Computed values

We ran RPA@r2SCAN on zinc-blende boron nitride and found that its energy relative to the P63/mmc structure is -12.03 meV/atom. When zirconium monoarsenide (ZrAs) (space group P63/mmc, no. 194) (optimized from the NiAs prototype) is calculated with RPA@r2SCAN (remark: doubtful: it includes the strain energy of another functional's geometry), the energy relative to the P63/mmc structure is 72.06 meV/atom.